DFT results

With PBEsol, we obtain for a film, in (110) orientation, of Fe<sub>2</sub>Pt<sub>3</sub>V (approximately 8 Å in thickness, {110}-oriented in the parent tetragonal frame, cobalt in place of the outermost iron) (remark: doubtful) a computed band gap of 0.00 eV.
With HSE06, we obtain for Ge<sub>2</sub>O<sub>8</sub>SnTi in Immm, #71 a computed band gap of 3.65 eV.
Calculations on the ordered Cd<sub>0.8</sub>Hg<sub>0.2</sub>Se(11-20) surface in R3m, #160 (4.3-Å-thick slab) with HSEsol yield a computed band gap of 2.49 eV.
With HSE06+D3, we obtain for a sheet of ZrICl in C2/m (2 layers) a computed band gap of 1.21 eV.
Calculations on the C<sub>2</sub>GeTi<sub>4</sub>Zn(11-20) surface in P-6m2, #187 (7.6-Å-thick slab) with PBEsol yield a computed band gap of 0.00 eV.
Calculations on MgHfZn2 in P4/mmm with HSE06 yield a computed band gap of 0.00 eV.
Calculations on the delta-Al<sub>3</sub>Pd<sub>2</sub>(10-10) surface (10.9-Å-thick slab) with HSE06 yield a computed band gap of 0.00 eV.
With PBEsol+DMFT, we obtain for the Fe<sub>2</sub>Ni<sub>2</sub>PdPt<sub>2</sub>(001) surface in C2/m, #12 (11.7-Å-thick slab) a computed band gap of 0.00 eV.
With HSE06, we obtain for the ordered Ga<sub>0.2</sub>Al<sub>0.8</sub>N(001) surface in Immm, #71 (14.4-Å-thick slab) a computed band gap of 2.34 eV.
Calculations on NaSe in P63/mmc with r2SCAN yield a computed band gap of 0.85 eV.
With r2SCAN+rVV10, we obtain for the Cr<sub>2</sub>RuV<sub>3</sub>(101) surface in P4/mmm, #123 (8.3-Å-thick slab) a computed band gap of 0.00 eV.
With HSE12+SOC, we obtain for the (110) surface of MgYAuAg in F-43m (7.3 Å film) a computed band gap of 0.00 eV.
Calculations on the Ag<sub>2</sub>InZr(110) surface in Fm-3m, #225 (7.1-Å-thick slab) with r2SCAN yield a computed band gap of 0.00 eV.
With PBEsol, we obtain for the Au<sub>3</sub>KSn<sub>3</sub>(100) surface in Pmmn, #59 (7.0-Å-thick slab) a computed band gap of 0.00 eV.
Calculations on a 2D form of Hf<sub>2</sub>S<sub>10</sub>Sn<sub>2</sub>Zr in Cm, #8 (2L) with rVV10 yield a computed band gap of 0.66 eV.
Calculations on the Al<sub>5</sub>NbNi<sub>2</sub>(100) surface in I4/mmm, #139 (9.8-Å-thick slab) with HISS yield a computed band gap of 0.00 eV.